Calculated properties

When SiClI2_ad → SiI2_ad + Cl_ad on RhSi(011) (MnP-type, Si-terminated, axes b < a < c) is calculated with rev-vdW-DF2 (remark: a reactant or product has no intact minimum), the Cl–Si distance in the transition state, breaking bond is 2.50 Å, the magnitude of the imaginary frequency at the transition state in the rigid-slab approximation is 46 cm-1 and the net Bader charge of the adsorbate at the transition state is -0.24 e.
We ran rev-vdW-DF2 on surface decomposition of SiClI3* to SiI3* + Cl* on the Si termination of CoSi2(111) and found that its Cl–Si distance in the transition state, breaking bond is 2.57 Å, its magnitude of the imaginary frequency at the transition state in the rigid-slab approximation is 101 cm-1, its net Bader charge of the adsorbate at the transition state is -0.55 e and its ZPE(TS) − ZPE(reactant state) is -0.04 eV.
When surface decomposition of SiBr2Cl2* to SiBr2Cl* + Cl* on the Si termination of NbSi2(10-12) is calculated with rev-vdW-DF2 (remark: a lower path, on which other bonds change too, may exist), the Cl–Si distance in the transition state, breaking bond is 2.17 Å, the magnitude of the imaginary frequency at the transition state in the rigid-slab approximation is 80 cm-1, the net Bader charge of the adsorbate at the transition state is -0.25 e and the ZPE(TS) − ZPE(reactant state) is -0.02 eV.
We ran rev-vdW-DF2 on the surface reaction SiH2Cl2(a) → SiH2Cl(a) + Cl(a) on the Si termination of HfSi(210) (unit cell axes b < c < a) (remark: it probably has a faster way to split) and found that its Cl–Si distance in the transition state, breaking bond is 2.64 Å, its magnitude of the imaginary frequency at the transition state in the rigid-slab approximation is 139 cm-1, its net Bader charge of the adsorbate at the transition state is -0.96 e and its ZPE(TS) − ZPE(reactant state) is -0.02 eV.
When the reaction SiCl2* → SiCl* + Cl* on Si-terminated tetragonal WSi2(112) is calculated with rev-vdW-DF2, the Cl–Si distance in the transition state, breaking bond is 2.30 Å, the magnitude of the imaginary frequency at the transition state in the rigid-slab approximation is 65 cm-1, the net Bader charge of the adsorbate at the transition state is -0.38 e and the ZPE(TS) − ZPE(reactant state) is -0.02 eV.
We ran rev-vdW-DF2 on Si2Cl6* → SiCl2SiCl3* + Cl* on the Si-terminated tetragonal MoSi2(112) surface (remark: the saddle is mainly another motion than the bond's breaking) and found that its Cl–Si distance in the transition state, breaking bond is 2.18 Å, its magnitude of the imaginary frequency at the transition state in the rigid-slab approximation is 38 cm-1, its net Bader charge of the adsorbate at the transition state is -0.50 e and its ZPE(TS) − ZPE(reactant state) is -0.03 eV.
We ran rev-vdW-DF2 on SiCl3* → SiCl2* + Cl* on Co(0001) and found that its Cl–Si distance in the transition state, breaking bond is 2.36 Å, its magnitude of the imaginary frequency at the transition state in the rigid-slab approximation is 62 cm-1, its net Bader charge of the adsorbate at the transition state is -0.32 e and its ZPE(TS) − ZPE(reactant state) is -0.01 eV.
When the cleavage of adsorbed SiH2Cl2 into adsorbed SiH2Cl and one Cl adatom on the Si-terminated (021) face of TiSi2 in the C49 structure (lattice constants ordered a < c < b) is calculated with rev-vdW-DF2 (remark: DFT didn't follow the whole path), the Cl–Si distance in the transition state, breaking bond is 2.56 Å, the magnitude of the imaginary frequency at the transition state in the rigid-slab approximation is 89 cm-1, the net Bader charge of the adsorbate at the transition state is -0.71 e and the ZPE(TS) − ZPE(reactant state) is -0.06 eV.
We ran rev-vdW-DF2 on SiHCl3* → SiHCl2* + Cl* on W(110) (remark: it probably has a faster way to split; the saddle is mainly another motion than the bond's breaking) and found that its Cl–Si distance in the transition state, breaking bond is 2.08 Å, its magnitude of the imaginary frequency at the transition state in the rigid-slab approximation is 153 cm-1, its net Bader charge of the adsorbate at the transition state is -0.21 e and its ZPE(TS) − ZPE(reactant state) is -0.01 eV.
We ran rev-vdW-DF2 on the reaction SiH2Cl2* → SiH2Cl* + Cl* on Ni/Si-terminated NiSi(111) precovered with 1.9 acac per nm² (1.54 nm² cell, acac: acetylacetonate) and found that its Cl–Si distance in the transition state, breaking bond is 2.37 Å, its magnitude of the imaginary frequency at the transition state in the rigid-slab approximation is 49 cm-1, its net Bader charge of the adsorbate at the transition state is -0.39 e and its ZPE(TS) − ZPE(reactant state) is -0.01 eV.
When the SiHCl3* → SiHCl2* + Cl* step on ruthenium/silicon-terminated CsCl-type RuSi(110) is calculated with rev-vdW-DF2 (remark: it probably has a faster way to split; DFT didn't follow the whole path), the Cl–Si distance in the transition state, breaking bond is 2.15 Å, the magnitude of the imaginary frequency at the transition state in the rigid-slab approximation is 152 cm-1, the net Bader charge of the adsorbate at the transition state is -0.17 e and the ZPE(TS) − ZPE(reactant state) is -0.02 eV.